DFT results

compound, symmetry, case, method, "hole mass in HSE06 without spin-orbit coupling, in the lightest direction [mₑ]", "hole mass in HSE06 without spin-orbit coupling, in the heaviest direction [mₑ]", assured density-of-states mass of the holes in HSE06 without spin-orbit coupling [mₑ], complexity factor of the holes in HSE06 without spin-orbit coupling, assured complexity factor of the holes in HSE06 without spin-orbit coupling, "least vertical distance from the holes' band to the next, near its edge, in HSE06 without spin-orbit coupling [eV]"
Sc2Mg2LiAsS4, C2/m, carriers: holes, hybrid DFT (HSE06), 0.19, 5.01, 0.86, 2.7, 2.7, 0.92